Task: estimate the DFT-HSE06 result for a (100)-oriented Sc3GeN surface (space group P4/mbm) (9.1 Å film).
Answer: work function Φ 2.59 eV